Computed values

## D022 tantalum trialuminide (I4/mmm)
r2SCAN+rVV10//rev-vdW-DF2 results
formation energy from the elements: -0.37 eV per atom
experiment: formation enthalpy = -95.3 kJ/mol, or -0.247 eV/atom (298 K, Knudsen effusion mass spectrometry)

## CdTiO3 with the ilmenite structure, at equilibrium lattice parameters
HSE06 on r2SCAN+rVV10 geometries results
remark: not checked against measurements; the ilmenite-type cell's phonons weren't tested
energy relative to perovskite: -196.4 meV per formula unit

## perovskite SrTiO3 with 1 Hf for Ti in 4 formula units, (110) film at 0% biaxial strain, space group P1, pseudocubic axes a ≤ b
PBEsol on r2SCAN+rVV10 geometries results
remark: not checked against measurements; for one orientation of the dopants
mean Born effective charge Z*aa of Sr: 2.51 e
average Born effective charge of Sr along the b axis: 2.53 e
average dynamical effective charge of strontium in the c direction: 2.58 e
mean Born effective charge Z*aa of Hf: 6.39 e
average Born effective charge of Hf along the b axis: 6.39 e
average dynamical effective charge of hafnium in the c direction: 6.51 e

## In-doped wurtzite GaN with In on 16.7% of cation sites, (0001) film, in-plane biaxial strain +2%, a single quasi-random Ga40In8N48 configuration
GGA-PBEsol results
remark: not checked against measurements
kt2 (electromechanical coupling): 3.4 %

## bare monoclinic HfO2(001) substrate, ordered monolayer of the carboxylic acid C19H38O2 (R-COOH → RCOO* + H*, R = octadecyl, H* on a surface anion), areal density 2.53 nm⁻², 2-molecule supercell
rev-vdW-DF2 results
remark: includes a rearrangement of the surface
number of gauche defects in the chains: 0 per cell
avg. no. of bonds to substrate: 2.5 per molecule
average adsorbate–substrate bond length d(O–Hf): 2.25 Å

## amorphous ternary oxide containing gallium and zinc in a mole ratio of 1 to 5, Zn atom (neighbours O at 1.99, 2.04, 2.09, 2.11 and 2.15 Å; nearest metal Zn at 3.01 Å; 3.95 Å from the defect) at interstitial H (charge 0; as H on metal; nearest metals Zn at 1.8 Å, Zn at 1.8 Å, Zn at 2.6 Å, Zn at 2.7 Å and Zn at 3.1 Å)
HSE06 on r2SCAN geometries results
remark: a learned potential made the glass; the structure isn't a minimum in HSE06; this form is never the stable one in HSE06
s-orbital spin population in the atom's PAW sphere: -0.002 electrons
spin-up minus spin-down p occupancy of the atom's PAW sphere: -0.001 electrons
nd↑ − nd↓ in the atom's PAW sphere: 0.006 electrons

## an isolated pair of neutral Cl and Br atoms, lowest electronic state found, head-on collision, by centre-of-mass energy
scalar-relativistic PBE0 results
remark: not checked against measurements
closest-approach distance at 1 eV: 1.704 Å
closest-approach distance at 3 eV: 1.632 Å
closest-approach distance at 10 eV: 1.482 Å
closest-approach distance at 30 eV: 1.285 Å
closest-approach distance at 100 eV: 1.026 Å
closest-approach distance at 300 eV: 0.762 Å

## adsorbate-free (100) surface of Si0.5Ge0.5 with p(2×2)-ordered tilted dimers, C atom (bonded to H, N and C; one of 2 alike) of intact adsorbed pyridine, surface coverage 0.82 nm⁻²
r2SCAN ΔSCF on r2SCAN+rVV10 geometries results
remark: not checked against measurements; one random arrangement of the alloy; less sure, as electrons probably drifted into a level that the hole pulls down
core-level C 1s binding-energy shift (relative to C bonded to H, N and C in gaseous pyridine): -0.48 eV
final-state (screening) part of the C 1s shift (relative to C bonded to H, N and C in gaseous pyridine): -2.67 eV

## amorphous InGaZnO4 of low density (5.24 g/cm³), Ga atom (with a share of the trapped electrons; neighbours O at 1.90, 1.90 and 1.93 Å; nearest metal Ga at 2.44 Å; 1.62 Å from the defect) at an O vacancy (charge 0; the missing O was bonded to 2 Ga and 1 Zn; nearest metals Ga at 1.5 Å, Ga at 1.6 Å, Zn at 1.9 Å, Zn at 3.1 Å and Ga at 3.7 Å)
r²SCAN results
remark: not checked against measurements; a learned potential made the glass; with the core hole its sign may differ
initial-state Ga 1s core-level binding energy shift relative to the Ga average in the defect-free film: 0.54 eV
initial-state Ga 1s core-level shift (CLS) from the same atom's binding energy in the pristine structure: 0.04 eV

## methylated amorphous SiO2 with 2.8 Si-CH3/nm² and 1.4 OH/nm² (model of SiOCH), reaction OH* + HexSH → C6H13S* + H2O (HexSH = hexanethiol), lateral cell area: 1.45 nm²
r2SCAN+rVV10 results
remark: one patch of a glass that a learned potential made; the slab may have a lower form
H–O separation at the saddle point for the bond that forms: 1.11 Å
Si–S separation at the saddle point for the bond that forms: 2.39 Å
dTS(S–H) of the bond cleaved in the reaction: 1.77 Å
dTS(Si–O) of the bond cleaved in the reaction: 1.81 Å
lower bound on the imaginary frequency along the reaction coordinate at the transition state: 557 cm^-1
ZPE correction to ETS (reference: separated reactants): -0.01 eV

## post-reaction complex for the gas-phase silyl transfer MoO2F2 + SiHCl3 → MoO2(SiCl3)F + HF, total electron spin 0
ωB97X-D3(BJ) results
S − S(separated reactants) at 298 K and 1 bar: -143.0 J/(mol K)
overall charge on the first reactant's atoms by Hirshfeld (stockholder) partitioning: -0.16 e

## interstitial hydrogen near the interface between HfO2 and Si(001), 6.9 Å into the amorphous HfO2 from interface 2, the lower (001) face of Si against HfO2, bonded to 1 O at charge +1, bonded to 2 Hf at charge -1, Fermi level at the VBM of Si, against H2 molecules
HISS results
remark: one site in one model; not checked against measurements
ΔEf, charge state +1: -0.72 eV
ΔEf, charge state -1: 2.16 eV

## freestanding TiO2 thin film with (001) surfaces and 4 cation layers derived from the orthorhombic α-PbO2-type structure (Pbcn), indices defined for lattice constants 4.5, 5.5, 4.9 Å, nothing adsorbed
one-shot HSE06 on r2SCAN+rVV10 orbitals and geometries results
remark: not checked against measurements; the k-mesh can miss a band edge
energy from the valence band maximum to the vacuum level (average of both surfaces): 8.00 eV

## (22-43)[1-100] symmetrical tilt boundary in hexagonal close-packed rhenium
r²SCAN results
remark: this method missed its lab check
grain-boundary energy γGB: 1.579 J m-2
excess volume per unit area: 0.16 Å

## atomic Br(ads) layer on ZrSi2(021) (Si-term., c < a < b), simulation cell of 0.92 nm² in the surface plane
rev-vdW-DF2 results
work function at a coverage of 4.4 per nm²: 4.90 eV
layer-averaged Bader charge of the adsorbates at a surface density of 4.4 nm⁻²: -0.60 e
work function at a coverage of 5.5 per nm²: 4.78 eV
layer-averaged Bader charge of the adsorbates at a surface density of 5.5 nm⁻²: -0.58 e
work function at a coverage of 6.6 per nm²: 4.89 eV
layer-averaged Bader charge of the adsorbates at a surface density of 6.6 nm⁻²: -0.57 e

## NbSi2 (P6222), interstitial Cl
PBEsol + defect scattering theory results
remark: not checked against measurements; a host atom left its site as it relaxed; another form has nearly the same energy
Δρ0,avg/c in the dilute limit: 80.2 μΩ cm per at.%

## the reaction CoI* → Co* + I* on Co/Si-terminated CoSi(100)
r2SCAN+rVV10//rev-vdW-DF2 results
remark: this method puts whole depositions too far uphill; the energy of spin polarization is rev-vdW-DF2's; the slab's lower magnetic state isn't used
reaction energy relative to isolated adsorbed species, without coadsorbate interactions: 0.88 eV

## elementary step TaCl5* + SiH3* → TaCl4* + SiH3Cl* on Si-terminated TaSi2(10-12)
rev-vdW-DF2 results
remark: this method puts whole depositions too far uphill
reaction energy relative to isolated adsorbed species, without coadsorbate interactions: 0.10 eV

## hcp Zr twin boundary with twin plane (31-43)
PBEsol + Landauer transport results
remark: the same calculation in r2SCAN missed its lab check; may depend on the cell's size
area-normalized resistance: 3.04 fΩ m²
mean electron reflection probability: 62.0 %
Landauer conductance per unit area: 0.2037 ×10¹⁵ S/m²

## intermetallic BaPb3 (R-3m), structure optimized with r2SCAN
GGA-PBEsol results
(ρ₀λ)_a, constant mean free path: 32.5 ×10⁻¹⁶ Ω m²
resistivity–mean free path product for transport along c, constant-λ approximation: 12.7 ×10⁻¹⁶ Ω m²
ρ·λ (constant-MFP model, with ρ taken as 3/Tr σ): 21.3 ×10⁻¹⁶ Ω m²

## dissociation of adsorbed Hacac into adsorbed acac and H on Ru(10-11), Hacac: acetylacetone (enol), acac: acetylacetonate
optB88-vdW//rev-vdW-DF2 results
remark: the same calculation in rev-vdW-DF2 missed its lab check
activation barrier relative to the adsorbed reactant: 0.70 eV
apparent activation energy relative to the gas-phase reactant: -1.38 eV

## gallium nitride (GaN), W_Ga, charge-state-specific ground-state geometry
HSE results
remark: not checked against measurements
lowest diagonal component of the elastic dipole tensor in its principal axes, for charge state +1 and a Fermi level at the valence band edge (positive if it swells the crystal): 2.4 eV
second-largest principal value of the elastic dipole tensor Pij at q = +1 with the Fermi level at the valence band edge (positive sign for expansion): 8.5 eV
largest principal value of the elastic dipole tensor in charge state +1 with the Fermi level at the VBM (positive for lattice expansion): 8.5 eV

## a-Si3N4 with an areal density of 4.3 per nm² for NH2 and 4.3 per nm² for NH, reaction N-H* + SiMe3(NHSiMe3) → N-SiMe3* + SiMe3(NH2) (SiMe3(NHSiMe3) = hexamethyldisilazane), 1.16 nm² surface unit cell, gas-phase pressure of 10 Pa
transition-state theory on rev-vdW-DF2//r2SCAN+rVV10 results
remark: this method missed its lab check on sticking probabilities; its edge-sharing tetrahedra may be unusually reactive; one patch of a glass that a learned potential made; the slab has a lower form
Arrhenius activation energy for reaction from the adsorbed state (250 °C): 1.56 eV
log10[k(250 °C)/s⁻¹] for the adsorbed precursor state reacting: -2.9
log10(k_rev/s⁻¹) at 250 °C: -4.8
log10 of the probability of reaction per gas-surface collision at 250 °C: -15.1

## solid Mo(iPr-amd)(C5Me5)(CO)2, molecular crystal, space group Pnma, 4 formula units per primitive cell
r2SCAN-D4//rev-vdW-DF2 results
remark: the same calculation in rev-vdW-DF2 missed its lab check on differences between like compounds
magnitude of the static lattice energy (vibrations neglected): 113.5 kJ/mol
subl. enthalpy (298 K, ΔE_static − 2RT approximation): 108.6 kJ/mol
change in D4 dispersion energy on sublimation (static, gas minus crystal): 75.7 kJ/mol